Calculated properties

formula	system	method	remark	result
amorphous Ga-Zn oxide (Ga:Zn = 2:1)	O atom (bonded to 2 Ga and 1 Zn; 3.47 Å from the defect) at an O vacancy holding one H (charge +1; as H on metal; the missing O was bonded to 2 Ga and 2 Zn; nearest metals Zn at 1.9 Å, Ga at 1.9 Å, Zn at 2.4 Å, Ga at 2.4 Å and Zn at 3.4 Å)	LAK on r²SCAN geometries	such values missed their lab check; a learned potential made the glass	nuclear quadrupole coupling constant C_Q of ¹⁷O 4.68 MHz
a-InGaZnO<sub>4</sub> cooled at a rate of 3 × 10¹² K/s	O atom (bonded to 2 In, 1 Ga and 1 Zn; to 1 In, 1 Ga and 1 Zn without the defect; 2.43 Å from the defect) at an O vacancy holding one H (charge -1; as H on metal; the missing O was bonded to 3 Ga; nearest metals Ga at 1.7 Å, Ga at 2.0 Å, Ga at 2.2 Å, Ga at 3.0 Å and Zn at 3.3 Å)	HSE06 on r²SCAN geometries	such values missed their lab check; a learned potential made the glass; metals trap two of the electrons, and in HSE06 such forms are almost never as stable as charge +1	nuclear quadrupole coupling constant C_Q of ¹⁷O 2.69 MHz
amorphous In-Ga-Zn oxide (In:Ga:Zn = 2:3:1)	O atom (bonded to 2 In and 1 Zn; to 2 In, 1 Ga and 1 Zn without the defect; 2.61 Å from the defect) at an O vacancy with one H 3.4 Å away (charge -1; as H on metal; the missing O was bonded to 2 In, 1 Ga and 1 Zn; the metals nearest to the vacant site are In at 1.5 Å, In at 1.8 Å, In at 2.6 Å, In at 2.8 Å and Ga at 3.4 Å)	LAK on r²SCAN geometries	such values missed their lab check; a learned potential made the glass; metals trap two of the electrons, and in HSE06 such forms are almost never as stable as charge +1	nuclear quadrupole coupling constant C_Q of ¹⁷O 4.25 MHz
amorphous oxide of Ga and Zn in the atomic ratio 5:1	O atom (bonded to 2 Ga and 1 Zn; 3.59 Å from the defect) at interstitial H (charge -1; as H on metal; nearest metals Zn at 1.7 Å, Ga at 1.7 Å, Zn at 2.8 Å, Ga at 3.1 Å and Ga at 3.1 Å)	r2SCAN	such values missed their lab check; a learned potential made the glass; usually not the lowest form at this charge	nuclear quadrupole coupling constant C_Q of ¹⁷O 5.29 MHz; quadrupole asymmetry parameter η 0.62
amorphous In-Zn oxide (In:Zn = 2:1)	O atom (bonded to 3 In and 1 Zn; 2.90 Å from the defect) at an O vacancy (charge 0; the missing O was bonded to 3 In; nearest metals In at 1.7 Å, In at 2.1 Å, In at 3.4 Å, In at 3.6 Å and In at 3.8 Å)	LAK on r²SCAN geometries	such values missed their lab check; a learned potential made the glass; it may ionize in a larger cell	nuclear quadrupole coupling constant C_Q of ¹⁷O 2.75 MHz
amorphous In-Ga oxide (In:Ga = 1:5)	O atom (bonded to 2 In and 1 Ga; to 2 In and 2 Ga without the defect; 1.83 Å from the defect) at an O vacancy (charge +2; the missing O was bonded to 1 In and 2 Ga; nearest metals Ga at 1.9 Å, In at 2.2 Å, Ga at 2.3 Å, Ga at 3.2 Å and Ga at 3.3 Å)	r2SCAN	such values missed their lab check; a learned potential made the glass	nuclear quadrupole coupling constant C_Q of ¹⁷O 4.74 MHz; quadrupole asymmetry parameter η 0.49
amorphous 1:4:1 indium-gallium-zinc oxide	O atom (bonded to 1 In, 1 Ga and 1 Zn; 3.66 Å from the defect) at an O vacancy (charge +2; the missing O was bonded to 1 Ga and 2 Zn; nearest metals Ga at 2.2 Å, Zn at 2.4 Å, Zn at 2.6 Å, Ga at 3.2 Å and Ga at 3.5 Å)	LAK on r²SCAN geometries	such values missed their lab check; a learned potential made the glass; includes a lasting rearrangement of the glass	nuclear quadrupole coupling constant C_Q of ¹⁷O 4.86 MHz
amorphous oxide of In and Zn in the atomic ratio 1:1	O atom (bonded to 3 In and 1 Zn; 3.25 Å from the defect) at interstitial H (charge -1; as a hydroxyl; nearest metals In at 2.6 Å, Zn at 2.6 Å, In at 2.6 Å, In at 2.9 Å and Zn at 2.9 Å)	r2SCAN	such values missed their lab check; a learned potential made the glass; metals trap two of the electrons, and in HSE06 such forms are almost never as stable as charge +1; includes a lasting rearrangement of the glass	nuclear quadrupole coupling constant C_Q of ¹⁷O 3.24 MHz; quadrupole asymmetry parameter η 0.09